- ZnO in the flat-layer P6_3/mmc-type hexagonal structure (planarity imposed), 8.33% of cation sites occupied by Be, clamped to the wurtzite phase's (0001) plane at +3% biaxial strain, one quasi-random Zn44Be4O48 cell: HSE06 on r²SCAN+rVV10 geometries (remark: not checked against measurements) valence-band maximum (VBM) position vs. that of the WZ film, with energies lined up at the anions 0.09 eV, lowest unoccupied level with respect to that of the wurtzite film, using the anions for alignment 0.32 eV